Computed values

PBEsol run on ScTaO₄ (scandium tantalate) (C2/c), biaxial ε∥ = -3.6%, (001) plane finished: lowest optical-branch frequency at the BZ center (negative for an imaginary mode) = 113.1 cm⁻¹
PBEsol run on intermetallic BaAg₅ (F-43m) finished: lowest optical-branch frequency at the BZ center (negative for an imaginary mode) = 46.69 cm⁻¹
r2SCAN run on ordered Ga₀.₇₅Al₀.₂₅N (R3m), uniaxially strained by +1.6% along [11-20] finished: lowest optical-branch frequency at the BZ center (negative for an imaginary mode) = 106.4 cm⁻¹
PBEsol run on Ag₃BiS₂Te₂ (C2) finished: lowest optical-branch frequency at the BZ center (negative for an imaginary mode) = 30.25 cm⁻¹